Calculated properties

- MnZrO₃ [R3̄, #148]: SCAN net magnetization 0.0 Bohr magnetons per atom
- CeCrAsS [P4/nmm, #129]: GGA-PBE net magnetization 0.0 Bohr magnetons per atom
- CaMn₃Te₄ [P3̄m1, #164]: GGA-PBEsol (remark: not the ground state) net magnetization 1.5 Bohr magnetons per atom
- Mn₇FeNi₈ [Fmmm, #69], -1% strain applied along the [100] axis: GGA-PBE net magnetization 2.1 Bohr magnetons per atom
- MgTi₂O₄ [Fd3̄m, #227], +2% isotropic strain within the (001) plane: r²SCAN net magnetization 0.3 Bohr magnetons per atom
- Pb₃Cr₂O₆ [R3̄c, #167]: PBE+U net magnetization 0.0 Bohr magnetons per atom
- IrMn [P4/mmm]: LDA (remark: doubtful) net magnetization 0.4 Bohr magnetons per atom
- MnFe₂PdB₂ [Cmm2, #35], +3% isotropic strain within the (100) plane: GGA-PBEsol net magnetization 0.8 Bohr magnetons per atom
- MgNi3O4 [R-3m]: GGA-PBEsol net magnetization 0.0 Bohr magnetons per atom
- CsCuCl₃ [P6₃/mmc, #194], 1 GPa: GGA-PBEsol net magnetization 0.0 Bohr magnetons per atom
- VNi3Te8, sheet, +0.75% biaxial strain in its plane: r²SCAN net magnetization 0.1 Bohr magnetons per atom
- Heusler Ni₂MnSn, +0.8% isotropic strain within the (111) plane: GGA-PBEsol net magnetization 1.0 Bohr magnetons per atom [measured: unstrained Ni2MnSn (L2_1 Heusler, Fm-3m): saturation moment per atom 0.995 μB]